DFT results

DFT (PBEsol) run on Mg₂V₅B₁₂ (space group R3̄m) finished: B0 = 213 GPa
DFT (r2SCAN) run on Li₂Hf₃N₄ (space group P6₃/mmc) finished: B0 = 190 GPa
DFT (r2SCAN) run on Ni₉CdInSnN₃ (space group P3m1) finished: B0 = 203 GPa
DFT (r2SCAN) run on MgTa₂N₄ (space group Fd3̄m) finished: B0 = 214 GPa
r²SCAN+rVV10 run on Mg3S8 (space group R-3) finished: B0 = 45 GPa
DFT (r2SCAN) run on Zn₄Ge₅P₆Te (space group F4̄3m) finished: B0 = 75 GPa
DFT (r2SCAN) run on CdRh₂S₄ (space group Fd3̄m) finished: B0 = 110 GPa
DFT (r2SCAN) run on Pb₂HfO₄ (space group I4/mmm) finished: B0 = 45 GPa
DFT (r2SCAN) run on orthorhombic GeS (space group Pnma) finished: B0 = 23 GPa; vs measured: bulk modulus = 40.7 GPa (alpha-SnS type)
DFT (r2SCAN) run on Sc₇Pd₄₀BeSn₈ (space group I4/mmm) finished: B0 = 146 GPa
DFT (r2SCAN) run on NiGa₂ (space group I4/mmm) finished: B0 = 127 GPa
r²SCAN+rVV10 run on AcGe₂ (space group P6/mmm) finished: B0 = 65 GPa
DFT (r2SCAN) run on SnGe6As (space group P-3m1) finished: B0 = 55 GPa
DFT (r2SCAN) run on Nb₂InN (space group P6₃/mmc) finished: B0 = 163 GPa
r²SCAN+rVV10 run on LiTmHfSe4 (space group P4122) finished: B0 = 50 GPa
r²SCAN+rVV10 run on MgZn₂BeTe₄ (space group I4̄2m) finished: B0 = 50 GPa
r²SCAN+rVV10 run on Cu2MgSn3S8 (space group R-3m) finished: B0 = 79 GPa
DFT (r2SCAN) run on Zr₄Mn₃Fe₃Co₂ (space group P6̄m2) finished: B0 = 117 GPa
DFT (r2SCAN) run on NaBa₃SrSiS₄ (space group I4̄) finished: B0 = 38 GPa
DFT (r2SCAN) run on TaNi2Cu (space group C2/m) finished: B0 = 212 GPa
r²SCAN+rVV10 run on Ca₄Bi₄WO₁₃ (space group P4/m) finished: B0 = 42 GPa
DFT (r2SCAN) run on RuBe₅ (space group F4̄3m) finished: B0 = 168 GPa
DFT (r2SCAN) run on Hf₆Cd₄Tl₂N₃ (space group C2/m) finished: B0 = 117 GPa
DFT (r2SCAN) run on ReCo₂Ni₂ (space group C2/m) finished: B0 = 255 GPa
DFT (r2SCAN) run on GdNb₂O₆ (space group P1̄) finished: B0 = 125 GPa
r²SCAN+rVV10 run on Na₂MgI₂Br₂ (space group Cmmm) finished: B0 = 19 GPa
r²SCAN+rVV10 run on Cs₂TlAlF₆ (space group Fm3̄m) finished: B0 = 48 GPa
DFT (r2SCAN) run on VFeB6 (space group Pmn21) finished: B0 = 281 GPa
r²SCAN+rVV10 run on BaLaPdPt (space group Pmmn) finished: B0 = 44 GPa
DFT (r2SCAN) run on Sc₃BiAs (space group P4/nmm) finished: B0 = 74 GPa
r²SCAN+U run on Co₆O₇(OH)₅ (space group P1) finished: B0 = 191 GPa
DFT (r2SCAN) run on CoPd2Sn3Te3 (space group Pca21) finished: B0 = 88 GPa